Calculated properties

Crystal, Symmetry, System, Method, Volume [Å³ per atom]
Pt2Ni2Ga3Al3, Pm, +3% biaxial strain in the (001) plane, SevenNet-l3i5 (machine-learned potential), 15.7
Ca3O8PSb, R3m, -, SevenNet-0 (machine-learned potential), 13.6
ordered MgGe0.5Si0.5O3, R3, -, MACE-MPA-0+D3(BJ) (machine-learned potential), 9.3
ordered Zr0.2Ti0.8N, R-3m, +0.8% biaxial strain parallel to (10-10), PBE, 10.2
TaCd3 intermetallic, Pm-3m, +0.5% biaxial strain parallel to (001), r2SCAN, 19.5
VNbO4, I-4m2, spins alternating (110) planes, PBEsol, 11.7
niobium chromium silicide NbCrSi, P-62m, -0.8% strain applied along the [11-20] axis, PBEsol, 13.6
Pd2IrNiGe2, P-6m2, -, PET-OMat-S (machine-learned potential), 14.5